DFT results

* Au2CuIn (I-4m2, #119), Pb_In defect, substitution level 1/9: DFT (r2SCAN) a 4.050 Å, cell length c 8.340 Å, doped-site bond distance d_avg, averaged over the 12 nearest neighbours 2.965 Å, per-atom volume change ΔV/V0 1.109 %
* GeBi4Se7 (P-3m1), Pb substituting for Bi (site 2 of 2), 1 in 12: r2SCAN+rVV10 a 4.113 Å, cell length c 22.67 Å, doped-site bond distance d_avg, averaged over the 6 nearest neighbours 3.022 Å, per-atom volume change ΔV/V0 -0.892 %